Simulation summary

We ran DFT-r2SCAN on Co-doped Σ7 (321)[-111] symmetric tilt grain boundary in fcc Rh (one solute per 0.81 nm² of boundary area) (remark: not checked against measurements; the host has moments that may be an artifact) and found that its ΔE_seg,FS from substitutional bulk Rh, minimum-energy site on either fracture surface, negative if bound is -0.41 eV.